Calculated properties

gas-phase reaction Si(NMe2)3(OH) → Si(NMe2)3 + OH / a collision-limit estimate on r²SCAN-D4//PBE0-D3(BJ) (remark: not checked against measurements) / maximum possible log10 k∞ at 200 °C, k∞ in s⁻¹: -39.8 / maximum possible log10 k∞ at 300 °C, k∞ in s⁻¹: -29.6 / maximum possible log10 k∞ at 400 °C, k∞ in s⁻¹: -22.5
gas-phase reaction Cr(CO)5(thf) → Cr(CO)5 + THF, thf: tetrahydrofuran / a collision-limit estimate on ωB97M(2)//PBE0-D3(BJ) (remark: not checked against measurements) / maximum possible log10 k∞ at 200 °C, k∞ in s⁻¹: 5.8 / maximum possible log10 k∞ at 300 °C, k∞ in s⁻¹: 8.1 / maximum possible log10 k∞ at 400 °C, k∞ in s⁻¹: 9.7
gas-phase reaction AlH2(NMe2) → AlH2 + NMe2 / a collision-limit estimate on CCSD(T)//PBE0-D3(BJ) (remark: not checked against measurements) / maximum possible log10 k∞ at 200 °C, k∞ in s⁻¹: -25.3 / maximum possible log10 k∞ at 300 °C, k∞ in s⁻¹: -17.6 / maximum possible log10 k∞ at 400 °C, k∞ in s⁻¹: -12.2
gas-phase reaction MnCp(CO)2(NH3) → MnCp(CO)2 + NH3 / a collision-limit estimate on ωB97M-V//PBE0-D3(BJ) (remark: not checked against measurements; unsure, as CCSD(T) disagrees; a ground state's spin is unsure) / maximum possible log10 k∞ at 200 °C, k∞ in s⁻¹: 8.2 / maximum possible log10 k∞ at 300 °C, k∞ in s⁻¹: 10.1 / maximum possible log10 k∞ at 400 °C, k∞ in s⁻¹: 11.3
the gas-phase reaction GaMe2(OiPr) → GaMe2 + OiPr / a collision-limit estimate on ωB97M-V//PBE0-D3(BJ) (remark: not checked against measurements) / maximum possible log10 k∞ at 200 °C, k∞ in s⁻¹: -25.1 / maximum possible log10 k∞ at 300 °C, k∞ in s⁻¹: -17.3 / maximum possible log10 k∞ at 400 °C, k∞ in s⁻¹: -11.9
gas-phase reaction ScCp2F → ScCp2 + F / a collision-limit estimate on PBE0-D3(BJ) (remark: not checked against measurements) / maximum possible log10 k∞ at 200 °C, k∞ in s⁻¹: -49.3 / maximum possible log10 k∞ at 300 °C, k∞ in s⁻¹: -37.7 / maximum possible log10 k∞ at 400 °C, k∞ in s⁻¹: -29.6
the gas-phase reaction SnMe3(NHiPr) → SnMe3 + NHiPr / a collision-limit estimate on ωB97M(2)//PBE0-D3(BJ) (remark: not checked against measurements) / maximum possible log10 k∞ at 200 °C, k∞ in s⁻¹: -14.0 / maximum possible log10 k∞ at 300 °C, k∞ in s⁻¹: -8.1 / maximum possible log10 k∞ at 400 °C, k∞ in s⁻¹: -3.9
gas-phase reaction AlF3(NCMe) → AlF3 + MeCN, NCMe: acetonitrile / a collision-limit estimate on PBE0-D3(BJ) (remark: not checked against measurements) / maximum possible log10 k∞ at 200 °C, k∞ in s⁻¹: 2.6 / maximum possible log10 k∞ at 300 °C, k∞ in s⁻¹: 5.1 / maximum possible log10 k∞ at 400 °C, k∞ in s⁻¹: 6.9
gas-phase reaction Ti(C5Me5)Cl3 → Ti(C5Me5)Cl2 + Cl / a collision-limit estimate on ωB97M-V//PBE0-D3(BJ) (remark: not checked against measurements) / maximum possible log10 k∞ at 200 °C, k∞ in s⁻¹: -21.4 / maximum possible log10 k∞ at 300 °C, k∞ in s⁻¹: -14.7 / maximum possible log10 k∞ at 400 °C, k∞ in s⁻¹: -10.0
the gas-phase reaction AlCl2(NHEt) → AlCl2 + NHEt / a collision-limit estimate on ωB97M-V//PBE0-D3(BJ) (remark: not checked against measurements) / maximum possible log10 k∞ at 200 °C, k∞ in s⁻¹: -27.4 / maximum possible log10 k∞ at 300 °C, k∞ in s⁻¹: -19.3 / maximum possible log10 k∞ at 400 °C, k∞ in s⁻¹: -13.6
the gas-phase reaction SiCl(OMe)3 → SiCl(OMe)2 + OMe / a collision-limit estimate on r²SCAN-D4//PBE0-D3(BJ) (remark: not checked against measurements) / maximum possible log10 k∞ at 200 °C, k∞ in s⁻¹: -32.5 / maximum possible log10 k∞ at 300 °C, k∞ in s⁻¹: -23.4 / maximum possible log10 k∞ at 400 °C, k∞ in s⁻¹: -17.0
gas-phase reaction Te(iBu)Cl → TeCl + iBu / a collision-limit estimate on CCSD(T)//PBE0-D3(BJ) (remark: not checked against measurements; spin-orbit coupling is treated only roughly) / maximum possible log10 k∞ at 200 °C, k∞ in s⁻¹: -6.0 / maximum possible log10 k∞ at 300 °C, k∞ in s⁻¹: -1.7 / maximum possible log10 k∞ at 400 °C, k∞ in s⁻¹: 1.4
the gas-phase reaction Ta(SiH3)Cl4 → Ta(SiH3)Cl3 + Cl / a collision-limit estimate on r²SCAN-D4//PBE0-D3(BJ) (remark: not checked against measurements) / maximum possible log10 k∞ at 200 °C, k∞ in s⁻¹: -25.4 / maximum possible log10 k∞ at 300 °C, k∞ in s⁻¹: -18.1 / maximum possible log10 k∞ at 400 °C, k∞ in s⁻¹: -12.9
gas-phase reaction ZrF4(NMe3) → ZrF4 + NMe3 / a collision-limit estimate on r²SCAN-D4//PBE0-D3(BJ) (remark: not checked against measurements) / maximum possible log10 k∞ at 200 °C, k∞ in s⁻¹: 6.6 / maximum possible log10 k∞ at 300 °C, k∞ in s⁻¹: 8.6 / maximum possible log10 k∞ at 400 °C, k∞ in s⁻¹: 10.0
gas-phase reaction AlH3(NH2Me) → AlH3 + MeNH2 / a collision-limit estimate on CCSD(T)//PBE0-D3(BJ) (remark: not checked against measurements) / maximum possible log10 k∞ at 200 °C, k∞ in s⁻¹: 3.1 / maximum possible log10 k∞ at 300 °C, k∞ in s⁻¹: 5.5 / maximum possible log10 k∞ at 400 °C, k∞ in s⁻¹: 7.2
gas-phase reaction SiCl3Br → SiCl3 + Br / a collision-limit estimate on r²SCAN-D4//PBE0-D3(BJ) (remark: not checked against measurements) / maximum possible log10 k∞ at 200 °C, k∞ in s⁻¹: -23.6 / maximum possible log10 k∞ at 300 °C, k∞ in s⁻¹: -16.5 / maximum possible log10 k∞ at 400 °C, k∞ in s⁻¹: -11.6